Calculated properties

With HSE06 on r²SCAN geometries, we obtain for an O atom (bonded to 1 In, 1 Ga and 1 Zn; 3.83 Å from the defect) at an O vacancy holding two H (charge +2; as one H on metal and a hydroxyl; the missing O was bonded to 2 In and 2 Zn; nearest metals In at 2.0 Å, In at 2.2 Å, Zn at 2.2 Å, Zn at 2.3 Å and Ga at 3.4 Å) in a-InGaZnO4 at a low density of 5.24 g/cm³ (remark: such values missed their lab check; a learned potential made the glass) a nuclear quadrupole coupling constant C_Q of ¹⁷O of 6.42 MHz.